Simulation summary

Crystal	Symmetry	System	Theory	Result	experiment
B2 NiMn	Pm-3m	Cd substituting for Mn, 1 in 16	GGA-PBEsol	DOS within ~0.4 eV of E_F 0.774 states/eV per atom; spin polarization around the Fermi energy -36.70 %; total spin moment per cell 64.3 μ_B; highest spin magnetic moment among all atomic sites 3.460 μ_B	-
monoclinic CuGe2P3(010)	Cc, no. 9	5.7 Å thick	HSEsol	theoretical bandgap 0.00 eV	bulk CuGe2P3 (phase not stated): band gap 0.9 eV (298 K)
Ni3Cu7	C2/m	(010) surface, 5.3 Å film	HSE06 hybrid DFT	work function Φ 4.57 eV	-
tetragonal Y2MnAsO8(100)	I-4m2, no. 119	10.6 Å thick	HISS	valence band maximum below the vacuum level 8.57 eV	-